Calculated properties

compound & symmetry & case & theory & remark & result \\
\hline
α-alumina & - & Zr$_{\mathrm{Al}}$, neutral, 1 unpaired electron, 1e20 defects/cm³ & HSE06 (partly with r²SCAN force constants) + T-matrix and Boltzmann transport & the same calculation in r2SCAN missed its lab check; leaves out scattering by the defect's spin or reorientation & mean inverse phonon lifetime at 2 THz from the defect mass difference alone 0.52 ns⁻¹; mean inverse phonon lifetime at 3 THz from the defect mass difference alone 3.9 ns⁻¹; mean inverse phonon lifetime at 4 THz from the defect mass difference alone 25 ns⁻¹; mean inverse phonon lifetime at 6 THz from the defect mass difference alone 200 ns⁻¹; mean inverse phonon lifetime at 8 THz from the defect mass difference alone 81 ns⁻¹; mean inverse phonon lifetime at 12 THz from the defect mass difference alone 40 ns⁻¹ \\
bixbyite indium oxide & No. 206 & Na$_{\mathrm{In}}$, C2-symmetric In site, charge -2, no free-carrier scattering, 1e20 defects/cm³ & HSE06 (partly with r²SCAN force constants) + T-matrix and Boltzmann transport & the same calculation in r2SCAN missed its lab check on dopants that give free carriers; the change in the bonds probably reaches beyond the atoms calculated & mean inverse phonon lifetime at 0.5 THz from the defect mass difference alone 0.0091 ns⁻¹; mean inverse phonon lifetime at 1 THz from the defect mass difference alone 0.14 ns⁻¹; mean inverse phonon lifetime at 1.5 THz from the defect mass difference alone 0.64 ns⁻¹; mean inverse phonon lifetime at 2 THz from the defect mass difference alone 1.9 ns⁻¹; mean inverse phonon lifetime at 3 THz from the defect mass difference alone 9.3 ns⁻¹; mean inverse phonon lifetime at 4 THz from the defect mass difference alone 32 ns⁻¹ \\
silicon-I & - & Mo$_{\mathrm{Si}}$, charge -1, 1 unpaired electron, no free-carrier scattering, 1e20 defects/cm³ & HSE06 (partly with r²SCAN force constants) + T-matrix and Boltzmann transport & the same calculation in r2SCAN missed its lab check on dopants that give free carriers; leaves out scattering by the defect's spin or reorientation; from a small supercell, whose images affect the defect strongly; the force constants are rough & mean inverse phonon lifetime at 1 THz from the defect mass difference alone 0.17 ns⁻¹; mean inverse phonon lifetime at 1.5 THz from the defect mass difference alone 1.1 ns⁻¹; mean inverse phonon lifetime at 2 THz from the defect mass difference alone 5.3 ns⁻¹; mean inverse phonon lifetime at 3 THz from the defect mass difference alone 160 ns⁻¹; mean inverse phonon lifetime at 4 THz from the defect mass difference alone 93 ns⁻¹; mean inverse phonon lifetime at 6 THz from the defect mass difference alone 52 ns⁻¹ \\
monoclinic gallium oxide & - & Pb$_{\mathrm{Ga}}$, octahedral Ga site, charge +1, no free-carrier scattering, 1e20 defects/cm³ & r²SCAN + T-matrix and Boltzmann transport & this method missed its lab check on dopants that give free carriers & mean inverse phonon lifetime at 1.5 THz from the defect mass difference alone 2.7 ns⁻¹; mean inverse phonon lifetime at 2 THz from the defect mass difference alone 17 ns⁻¹; mean inverse phonon lifetime at 3 THz from the defect mass difference alone 100 ns⁻¹; mean inverse phonon lifetime at 4 THz from the defect mass difference alone 53 ns⁻¹; mean inverse phonon lifetime at 6 THz from the defect mass difference alone 28 ns⁻¹ \\
4H-silicon carbide & - & Cr$_{\mathrm{C}}$, 4H polytype, quasi-cubic (k) C site, neutral, 2 unpaired electrons, Cr relaxed off the site, like an interstitial beside a vacancy, 1e20 defects/cm³ & HSE06 (partly with r²SCAN force constants) + T-matrix and Boltzmann transport & the same calculation in r2SCAN missed its lab check; leaves out scattering by the defect's spin or reorientation; from a small supercell, whose images affect the defect strongly & mean inverse phonon lifetime at 2 THz from the defect mass difference alone 0.16 ns⁻¹; mean inverse phonon lifetime at 3 THz from the defect mass difference alone 0.93 ns⁻¹; mean inverse phonon lifetime at 4 THz from the defect mass difference alone 3.7 ns⁻¹; mean inverse phonon lifetime at 6 THz from the defect mass difference alone 44 ns⁻¹; mean inverse phonon lifetime at 8 THz from the defect mass difference alone 110 ns⁻¹; mean inverse phonon lifetime at 12 THz from the defect mass difference alone 45 ns⁻¹ \\